Simulation summary

Crystal; Symmetry; Case; Method; Remark; 300 K lattice-scattering resistivity in the basal plane [uOhm cm]; Phonon resistivity ρ_ph parallel to c at T = 300 K [uOhm cm]; λ; Electron mean free path λ (300 K) [nm]
SrRu2Ge2; I4/mmm; -; GGA-PBEsol; -; 27.66; 32.62; 0.210; 9.475
SrAl2H2; P-3m1; constrained to the SrGa2H2 lattice; r²SCAN; doubtful; 23.32; 31.45; 0.091; 34.58
NiCu2; I4/mmm; -; r²SCAN; -; 2.914; 3.008; 0.145; 25.86
ZrRh2; P6_3/mmc; constrained to the NbRh2 lattice; r²SCAN; -; 30.23; 14.26; 0.260; 8.608